First-principles data

Mg5Ta3N8 (space group R-3m), neutral Ta vacancy, 32-atom cell, from the pure elements by DFT-r2SCAN -> defect formation energy 9.05 eV
PtSc6Se2 (space group P-62m, No. 189), neutral Pt_{Sc} (4-fold site), 27-atom cell, from the pure elements by optB88-vdW (remark: doubtful: it includes the strain energy of another functional's geometry) -> defect formation energy -1.00 eV
AlMgO4Sc (space group Imma, No. 74), neutral F_{i}, 28-atom cell, from the pure elements by DFT (LDA) (remark: doubtful: it includes the strain energy of another functional's geometry) -> defect formation energy 0.56 eV
Cu2RuTi3 (space group P4/mmm, No. 123), neutral V_{Ru}, 24-atom cell, from the pure elements by r²SCAN+D3(BJ) (remark: doubtful: it includes the strain energy of another functional's geometry) -> defect formation energy 3.21 eV
CdMg3Se6Zn2 (space group Cm, No. 8), neutral V_{Mg} (site 1 of 3), 36-atom cell, from the pure elements by PET-OMat-S (machine-learned potential) -> defect formation energy 4.44 eV
B2CCaPt2 (space group I4/mmm, No. 139), neutral V_{B}, 30-atom cell, from the pure elements by revTPSS (remark: doubtful: it includes the strain energy of another functional's geometry) -> defect formation energy 2.99 eV
ordered GaP0.125As0.875 (space group Fmm2, No. 42), neutral P_{As} (site 1 of 3), 32-atom cell, from the pure elements by DFT-PBEsol -> defect formation energy -0.14 eV
Ge9Si2Sn (space group Cm, No. 8), neutral V_{Ge} (site 5 of 9), 36-atom cell, from the pure elements by SevenNet-0 (machine-learned potential) -> defect formation energy 1.20 eV
GaAlS3 (space group Pnma), neutral Li interstitial, 40-atom cell, from the pure elements by DFT-PBEsol -> defect formation energy -0.47 eV
CoIn2Sc3 (space group P4/mmm, No. 123), neutral Co_{i}, 24-atom cell, from the pure elements by PET-OMat-S (machine-learned potential) -> defect formation energy 1.32 eV
AsCu4LaP2 (space group P4/nmm, No. 129), neutral Cu_{La}, 32-atom cell, from the pure elements by DFT-PBEsol -> defect formation energy 4.70 eV
IrNb6W (space group Amm2, No. 38), neutral W_{Ir}, 32-atom cell, from the pure elements by N12 (remark: doubtful: it includes the strain energy of another functional's geometry) -> defect formation energy 1.37 eV
GaMg3 (space group P-6m2, No. 187), neutral V_{Ga}, 48-atom cell, Mg-rich by MS0 (remark: doubtful: it includes the strain energy of another functional's geometry) -> defect formation energy 0.07 eV
B12BaY (space group P4/mmm, No. 123), neutral V_{B} (site 1 of 3), 28-atom cell, from the pure elements by r²SCAN+rVV10+SOC -> defect formation energy 4.42 eV
Ge5Si (space group R32, No. 155), neutral V_{Si}, 48-atom cell, Ge-rich by DFT-HSE06 (remark: doubtful: it includes the strain energy of another functional's geometry) -> defect formation energy 3.45 eV
HgS3Te2Zn4 (space group Cm, No. 8), neutral V_{S} (site 2 of 3), 30-atom cell, from the pure elements by AM05 (remark: doubtful: it includes the strain energy of another functional's geometry) -> defect formation energy 4.05 eV
NiScSi3 (space group Cmmm, No. 65), neutral V_{Si} (site 3 of 3), 50-atom cell, from the pure elements by PET-MAD-S 1.6 (machine-learned potential) -> defect formation energy 1.76 eV
Cd8Se5Te3 (space group P3m1), neutral Cd vacancy (site 2 of 8), 48-atom cell, from the pure elements by DFT-r2SCAN -> defect formation energy 2.57 eV
AsCaCu (space group P31m, No. 157), neutral V_{As} (next to 6 Ca and 3 Cu), 27-atom cell, from the pure elements by vdW-DF-C09 (remark: doubtful: it includes the strain energy of another functional's geometry) -> defect formation energy 3.92 eV
Cr5NaSe8 (space group C2/m, No. 12), neutral V_{Se} (site 1 of 4), 28-atom cell, from the pure elements by DFT-HSE06 (remark: doubtful: it includes the strain energy of another functional's geometry) -> defect formation energy 2.24 eV
MgO3Zn2 (space group P-3m1, No. 164), neutral V_{O} (next to 6 Zn), 24-atom cell, from the pure elements by DFT (LDA) (remark: doubtful: it includes the strain energy of another functional's geometry) -> defect formation energy 4.72 eV
Cr2N5W3 (space group P-6m2, No. 187), neutral V_{N} (next to 6 W), 40-atom cell, from the pure elements by DFT-PBEsol -> defect formation energy 0.35 eV
C3Nb2Ta4 (space group P3m1, No. 156), neutral Ta_{Nb} (site 1 of 2), 36-atom cell, from the pure elements by PET-OMAD-S (machine-learned potential) -> defect formation energy -0.16 eV
LaSi3Sr (space group Cmcm, No. 63), neutral Si_{i}, 30-atom cell, from the pure elements by OFR2 (remark: doubtful: it includes the strain energy of another functional's geometry) -> defect formation energy 2.33 eV